DFT results

Crystal	Symmetry	Method	Formation enthalpy [eV per atom]	experiment
trigonal Ti₃CuLa₅O₁₅	P3c1	r2SCAN+U	-3.38	-
CaRhAl	Cmcm	r2SCAN meta-GGA	-0.73	-
monoclinic Bi₂Se₃	P2₁/c	r2SCAN+rVV10	-0.39	Bi2Se3 (R-3m): formation enthalpy -140.2 kJ/mol, or -0.2906 eV/atom (298 K)
Cu4Si3	R-3m	r2SCAN meta-GGA	0.01	-
Al2WO5	C2/m	r2SCAN meta-GGA	-2.79	-
orthorhombic Sc₂FeCuO₅	Pna2₁	r2SCAN+U	-2.65	-
tetragonal NbTi₃Ge₂	I4mm	r2SCAN meta-GGA	-0.62	-
tetragonal Bi₃CoSr₈N₃	P4/mmm	r2SCAN+rVV10	-0.99	-
tetragonal ordered FeGa₁.₅Al₂.₅	P4/mmm	r2SCAN meta-GGA	-0.02	-
Co2Ga3	P-3m1	r2SCAN meta-GGA	-0.16	-
ZrTi3Cr2Mn6	P3m1	r2SCAN meta-GGA	-0.09	-
hexagonal Mo₃AlO₆	P6₃/m	r2SCAN meta-GGA	-1.90	-